polar orthorhombic Pca2_1 phase of ZrO$_{2}$ with 12.5% of its cations replaced by Al plane by plane in adjacent planes normal to its a axis and 3.12% of its O sites vacant for charge compensation, cell and ions relaxed to zero stress, Zr$_{28}$Al$_{4}$O$_{62}$ cell, single-domain state, 1 along the long axis, 3 along P measured from the fluorite phase by r2SCAN+rVV10 (remark: not checked against measurements; the polar phase is strongly distorted) => piezoelectric tensor component e$_{33}$ -1.51 C/m2, piezoelectric tensor component e$_{31}$ 0.12 C/m2, piezoelectric tensor component e$_{32}$ -2.52 C/m2, piezoelectric tensor component e$_{15}$ 0.02 C/m2, piezoelectric tensor component e$_{24}$ 1.11 C/m2
HfO$_{2}$:Ce (Pca2₁, Ce on 6.25% of cation sites), biaxially strained (-3%) (001) film, one Hf$_{30}$Ce$_{2}$O$_{64}$ special quasi-random supercell, monodomain state, direction 1 the long axis and direction 3 the polar axis, with P measured from fluorite by r2SCAN+rVV10 (remark: not checked against measurements; functionals disagree widely) => piezoelectric tensor component e$_{33}$ -0.61 C/m2
Li and Ta co-doped wurtzite GaN (8.33% and 8.33% of cation sites, respectively), fully relaxed, single Ga$_{40}$Li$_{4}$Ta$_{4}$N$_{48}$ SQS, single domain by DFT (LDA) (remark: not checked against measurements) => piezoelectric tensor component e$_{33}$ 0.92 C/m2, piezoelectric tensor component e$_{31}$ -0.51 C/m2, piezoelectric tensor component e$_{15}$ -0.25 C/m2, piezoelectric modulus e$_{31}$,f of a laterally clamped film -0.82 C/m2
wurtzite-type AlN with Y substituting 25% of the cations in c-axis-oriented columns, variable-cell relaxation to zero stress, Al$_{36}$Y$_{12}$N$_{48}$ supercell, single-domain state by DFT (LDA) (remark: not checked against measurements) => piezoelectric tensor component e$_{33}$ 1.99 C/m2, piezoelectric tensor component e$_{31}$ -0.73 C/m2, piezoelectric tensor component e$_{15}$ -0.46 C/m2, piezoelectric modulus e$_{31}$,f of a laterally clamped film -1.54 C/m2
vacancy-compensated Dy-doped Pca2₁ ZrO$_{2}$, Dy on 18.8% of cation sites and vacancies on 4.69% of O sites, 0 GPa, Zr$_{26}$Dy$_{6}$O$_{61}$ quasirandom supercell, single configuration, single domain, 1-axis on the long axis, 3-axis on the polarization vector as defined from cubic fluorite by DFT-r2SCAN (remark: not checked against measurements; the polar phase is strongly distorted; a more distorted form of the stress-free polar phase is lower) => piezoelectric tensor component e$_{33}$ -0.10 C/m2, piezoelectric tensor component e$_{31}$ 0.28 C/m2, piezoelectric tensor component e$_{32}$ -0.36 C/m2, piezoelectric tensor component e$_{15}$ 0.19 C/m2, piezoelectric tensor component e$_{24}$ 0.79 C/m2
wurtzite AlN with Lu on 8.33% of the cation sites, (0001) film at -2% biaxial strain, one quasi-random Al44Lu4N48 cell, single domain by r2SCAN+rVV10 (remark: not checked against measurements) => piezoelectric tensor component e$_{33}$ 1.28 C/m2, piezoelectric tensor component e$_{31}$ -0.73 C/m2, piezoelectric tensor component e$_{15}$ -0.46 C/m2, piezoelectric modulus e$_{31}$,f of a laterally clamped film -1.14 C/m2
wurtzite AlN doped with Ge (18.8% of cation sites), charge-compensated by cation vacancies (6.25% of cation sites), fully relaxed, single Al$_{36}$Ge$_{9}$N$_{48}$ SQS, single domain by DFT-PBEsol (remark: not checked against measurements) => piezoelectric tensor component e$_{33}$ 1.55 C/m2, piezoelectric tensor component e$_{31}$ -0.65 C/m2, piezoelectric tensor component e$_{15}$ -0.33 C/m2, piezoelectric modulus e$_{31}$,f of a laterally clamped film -1.11 C/m2
wurtzite Al$_{0.67}$Sc$_{0.33}$N containing 16.7 at.% boron relative to total cations, (0001) film, -3% epitaxial strain, one Al$_{24}$Sc$_{16}$B$_{8}$N$_{48}$ SQS supercell, single-domain state by r2SCAN+rVV10 (remark: not checked against measurements) => piezoelectric tensor component e$_{33}$ 1.37 C/m2, piezoelectric tensor component e$_{31}$ -0.83 C/m2, piezoelectric tensor component e$_{15}$ -0.42 C/m2, piezoelectric modulus e$_{31}$,f of a laterally clamped film -1.51 C/m2